tetragonal Ta-W-Al compound TaWAl₆ (space group P4/mmm, no. 123) by r²SCAN (remark: without LO-TO splitting) => highest optical phonon frequency at Γ 379 cm^-1